Calculations on monoclinic Al2 B4 Mn1 V3 in Cm with r2SCAN yield a N(E) within ~0.4 eV of EF of 0.666 states/eV per atom and a formation energy referenced to the Cmmm phases of Mn2AlB2 and V2AlB2 of 22.66 meV/atom.

With PBEsol, we obtain for neutral tungsten on the silver site in cubic Ag1 W3 in Pm-3m (32-atom cell) a N(E) within ~0.4 eV of EF of 0.663 states/eV per atom.

Calculations on trigonal ordered Sn0.375Si0.125Ge0.5 in P3m1 with PBEsol yield a N(E) within ~0.4 eV of EF of 0.171 states/eV per atom.

Calculations on zirconium replacing hafnium (site 1 of 2) in rhombohedral ordered Hf0.6Ti0.4N in R-3m (8.33% Zr) with r2SCAN yield a N(E) within ~0.4 eV of EF of 0.347 states/eV per atom.

Calculations on indium replacing palladium in tetragonal Ir2 Pd1 in I4/mmm (under -0.8% of biaxial strain in the (001) plane, 20% In) with PBEsol yield a N(E) within ~0.4 eV of EF of 1.092 states/eV per atom.

With PBEsol, we obtain for rhombohedral Au1 In1 O2 in R-3m a N(E) within ~0.4 eV of EF of 0.175 states/eV per atom.

Calculations on rock-salt titanium mononitride in Fm-3m with WC yield a N(E) within ~0.4 eV of EF of 0.391 states/eV per atom.

With PBEsol, we obtain for a neutral vacant germanium site (site 7 of 7) in trigonal C1 Ge7 in P3m1 (32-atom cell) (remark: doubtful) a N(E) within ~0.4 eV of EF of 0.224 states/eV per atom.